Calculations on Al8NP7 in P-4m2 with PBEsol yield a mean atomic volume of 18.8 Å^3/atom.
Calculations on ordered In<sub>0.5</sub>Al<sub>0.5</sub>TiSb<sub>2</sub> in R3m with r2SCAN yield a formation energy per atom of -0.12 eV/atom.
Calculations on SrZnTeO5 in C2/c with r2SCAN yield a highest zone-center phonon frequency of the computed cell of 792.4 cm^-1.
Calculations on Hf<sub>3</sub>V<sub>3</sub>C<sub>2</sub>N<sub>4</sub> in P3m1 with PBEsol yield a formation energy per atom of -1.22 eV/atom.
Calculations on Mo<sub>2</sub>RhAg in Pmmm with PET-OMat-S (machine-learned potential) yield a B<sub>0</sub> of 190 GPa.
With PBEsol+DMFT, we obtain for beta-CoGa (+6.75% shear deformation between [001] and [110]) a largest long-lived d-shell local moment in the paramagnetic state of 0.200 Bohr magnetons, a largest equal-time local magnetic moment of any d shell of 1.369 Bohr magnetons and a ratio of the quasiparticle effective mass to the band mass of 1.472.
Calculations on Al<sub>2</sub>Si<sub>2</sub>O<sub>7</sub> in C2/m (lattice parameters set to Sc<sub>2</sub>Si<sub>2</sub>O<sub>7</sub> values) with HSE06 yield a calculated minimum direct energy gap of 5.547 eV.
Calculations on Ta2CoNi3 in R-3m with PBEsol+SOC yield an electronic DOS in a window of about ±0.4 eV centered on the Fermi energy of 1.214 states/eV per atom.
With LDA, we obtain for RbAuSeSO<sub>8</sub> in P1 a formation energy per atom of -1.27 eV/atom.
Calculations on Ta<sub>2</sub>Pb in I4/mmm ((110) biaxial strain, ε = -3.6%) with r2SCAN (remark: without LO-TO splitting) yield a top zone-centre optical mode of 188 cm^-1.
With HSE06, we obtain for TiZrVSe6 in R3 a total magnetic moment per atom of 0.14 μB per atom.
Calculations on LaPdSi in P-6m2 with PBEsol yield a formation energy per atom of -0.92 eV/atom.
Calculations on MgHg<sub>2</sub>S<sub>3</sub> in Cmc2<sub>1</sub> with optB86b-vdW yield an electron effective mass m* of 0.11 m_e.
With B1WC, we obtain for Cd2Sn2S3Se in Cm (on the lattice of Sn2Pb2S3Se) a calculated minimum direct energy gap of 1.410 eV.
With EAM (force field), we obtain for NiPt in R-3m ((10-10) biaxial strain, ε = +2.25%) (remark: without LO-TO splitting) a top zone-centre optical mode of 238 cm^-1.
With r2SCAN, we obtain for Sr<sub>2</sub>Hf<sub>2</sub>ZrO<sub>8</sub> in C2/m a calculated band gap E<sub>g</sub> of 4.61 eV.